Computed values

With r2SCAN+rVV10, we obtain for polar orthorhombic (Pca21) ZrO2 with Nd on 6.25% of the cation sites and compensating vacancies on 1.56% of the O sites ((001) film at 0% biaxial strain, one quasi-random Zr30Nd2O63 cell) a mean Bader charge of Nd of 2.20 e, a mean Bader charge of Zr of 2.68 e and a mean Bader charge of O of -1.35 e.